Ce₂O₉As₂ [Cmce]
functional: r2SCAN shifted to the HSE06 gap
n (E ∥ a, λ = 589 nm): 1.84
real part of the refractive index for E ∥ b at 589 nm: 2.03
nc(589 nm): 1.92